Computed values

SnSeS (space group Imma), (110) surface, 13.3 Å film
functional: revPBE+D3(BJ)
remark: doubtful: it includes the strain energy of another functional's geometry
surface energy: 0.6 J/m2

chalcopyrite MgSnAs2, (110)-oriented surface, 4.3 Å slab
functional: PBE+D3
remark: doubtful: it includes the strain energy of another functional's geometry
surface energy: 0.6 J/m2